First-principles data

rev-vdW-DF2 run on Bi2Se2ICl (space group Cm, No. 8) (remark: doubtful: it includes the strain energy of another functional's geometry) finished: mixing enthalpy with respect to P63mc BiSeI and P63mc BiSeCl = 7.311 meV per atom